Computed values

amorphous In2O3, O atom (bonded to 4 In; 2.83 Å from the defect) (the lower in coupling of 2 such) at an O vacancy holding one H (charge +1; as H on metal; the missing O was bonded to 4 In; nearest metals In at 1.9 Å, In at 2.2 Å, In at 2.3 Å, In at 2.5 Å and In at 3.7 Å) by HSE06 on r²SCAN geometries (remark: such values missed their lab check; a learned potential made the glass) → quadrupole coupling C_Q of ¹⁷O 2.01 MHz
H interstitial in amorphous InGaZnO4 (cooling rate 270 K/ps), hydroxyl on Ga and In (O–metal distances 1.95 and 2.29 Å in that order), charge -1, closest O to H outside the hydroxyl at 2.37 Å by r²SCAN (remark: a learned potential made the glass; this method's wavenumbers just missed their lab check) → harmonic O-H stretch wavenumber 3539 cm-1, O-H bond length 0.974 Å, Bader charge of H 0.54 e
wurtzite GaN with Ca on 8.33% of the cation sites and Zr on 8.33% of the cation sites, stress-free, one quasi-random Ga40Ca4Zr4N48 cell by r²SCAN+rVV10 → mean Bader charge of Ga 1.65 e, mean Bader charge of Ca 1.46 e, mean Bader charge of Zr 2.31 e, mean Bader charge of N -1.69 e
gas-phase ion-pair formation e⁻ + Zr(SiMe3)Cl3 → ZrCl3⁻ + SiMe3⁺ + e⁻ by PBE0-D3(BJ)//ωB97X-D3(BJ) (remark: not checked against measurements; a ground state's spin is unsure) → thermochemical threshold energy at 0 K 7.32 eV
Mo3Al (Pm-3n, #223), self-supporting film (orientation (100), thickness 0.43 nm), 3 atomic layers thick, with two Al/Mo-terminated surfaces by RPBE on rescaled r²SCAN geometries (remark: this method missed its lab check on elements' work functions) → work function 4.45 eV
amorphous In-Ga-Zn-O (In:Ga:Zn = 1:1:4), O atom (bonded to 1 In, 1 Ga and 1 Zn; 2.81 Å from the defect) at an O vacancy holding one H (charge -1; as H on metal; the missing O was bonded to 2 Ga and 1 Zn; nearest metals Ga at 1.8 Å, Zn at 1.9 Å, Ga at 2.7 Å, Ga at 3.1 Å and Ga at 3.4 Å) by r²SCAN (remark: such values missed their lab check; a learned potential made the glass; it may ionize in a larger cell; metals trap two of the electrons, and in HSE06 such forms are almost never as stable as charge +1) → quadrupole coupling C_Q of ¹⁷O -3.04 MHz, field-gradient asymmetry η 0.54
clean Si0.5Ge0.5(001)-2×1, band of the Si-H stretch of SiH bonded to two Ge and Si (one mode per cell) at the reacting site after the step SiH4(g) → SiH3* + H* (at the two atoms of one dimer (bare Si and bare Si)), 2.5 nm² surface cell by r²SCAN+rVV10 (remark: the product may have lower forms) → harmonic wavenumber 2154 cm-1, anharmonic wavenumber (Morse estimate) 2074 cm-1, harmonic wavenumber with D in place of H 1550 cm-1
AlN(10-10), with one NH2 on each top Al and one H on each top N, reaction N-AlCl2* + N2H4 → N-AlCl(NHNH2)* + HCl (co-reactant's ligand exchange; following N-H* + AlCl3 → N-AlCl2* + HCl; the grafted Al is bonded to one N and two NH2 of the surface), 0.93 nm² cell by r²SCAN+rVV10 → length of the new Al-N bond in the product 1.84 Å
MoSi2 (001) surface (I4/mmm, #139), outer planes as cut: Mo/Si/Si/Mo at depths of 0.0/1.3/2.6/3.9 Å, axes: 3.2 × 3.2 × 7.9 Å by RPBE//rev-vdW-DF2 (remark: not checked against measurements) → work function 3.70 eV [measured: MoSi2 (I4/mmm): work function = 4.5 eV]
dissociation of adsorbed HCO into adsorbed CO and adsorbed H on the Si-terminated (021) surface of C49-TiSi2 (indexed with a < c < b) by harmonic transition-state theory on RPBE//rev-vdW-DF2 → log10 of the forward rate constant in s⁻¹ (200 °C) 2.4, log10 of the forward rate constant in s⁻¹ (300 °C) 4.3, log10 of the forward rate constant in s⁻¹ (400 °C) 5.5, log10 of the backward rate constant in s⁻¹ (300 °C, per site at unit coverages) 1.3
the gas-phase reaction Al(EtCp) → Al(CH3) + cyclo[C(CH2)CHCHCHCH] by transition-state theory on ωB97M-V//PBE0-D3(BJ) with Lindemann falloff (remark: this method missed its lab check on main-group rates) → log10 of the rate constant in s⁻¹ (300 °C, in 100 Pa of N2) -11.8
bimolecular gas-phase exchange TaI5 + AlH3 → TaHI4 + AlH2I by ωB97X-D3(BJ) → Ta-I distance (reacting bond in the first reactant) 2.61 Å, Ta-I Mayer bond order (reacting bond in the first reactant) 1.26, Hirshfeld charge on the Ta in the first reactant 0.34 e, Al-H distance (reacting bond in the second reactant) 1.59 Å, Al-H Mayer bond order (reacting bond in the second reactant) 0.95, Hirshfeld charge on the Al in the second reactant 0.49 e
O vacancy in the vicinity of the a-InGaZnO4/a-SiO2 interface, interface 1, depth 4.1 Å into a-SiO2, 2 silicon neighbors by HSE06 (remark: one site in one model; one charge is only metastable; not converged with the cell's size; this method missed its lab check; includes rebonding) → mass-weighted displacement ΔQ between the charge states (+1/0) 13.4 amu^½ Å
bare bixbyite Y2O3(111), O atom (in C2H3O2; bonded to C, and to 2 Y of the surface) of reacted acetic acid (split into C2H3O2 (on Y) and H (on O)), coverage 0.52 per nm² by r²SCAN ΔSCF on r²SCAN+rVV10 geometries (remark: its lab check passed, but had no case like this; other products may be lower) → core-level O 1s binding energy (from the vacuum level of the adsorbate-free surface, calibrated to one measured line) 536.79 eV, core-level O 1s binding-energy shift (relative to the substrate's own line) 2.98 eV, initial-state part of the O 1s shift (relative to the substrate's own line) 1.76 eV, final-state (screening) part of the O 1s shift (relative to the substrate's own line) 1.22 eV
TaN(001)/a-HfO2/TaN(001) (+4.8 O/nm²), Hf atom (bonded to 7 O at 2.04 to 2.38 Å and 1 N at 2.36 Å; 2.5 Å into the amorphous HfO2 from the electrode's outer plane) in a stack by r²SCAN (remark: one small model of the interface; the stack has a lower, rebuilt form) → Bader charge of Hf (ground state) 2.70 e, gain of electrons on the atom with a core hole (in the bands within about 1 eV of the Fermi level) 0.42
stack of MoSe2, WSe2 and WSe2 (bottom to top) in AbA CaC BcB stacking, sites labeled bottom to top, uppercase for anions and lowercase for cations, strained to the same lattice parameter by r²SCAN+rVV10 (remark: not checked against measurements) → lattice constant 3.303 Å, biaxial strain of the MoSe2 layer 0.02 %, biaxial strain of the WSe2 layer -0.01 %, interlayer binding energy (per interface) 21.61 meV/Å², electrostatic potential step (vacuum above minus below) 131.8 mV, out-of-plane 2D polarization (positive upward) 1.167 pC/m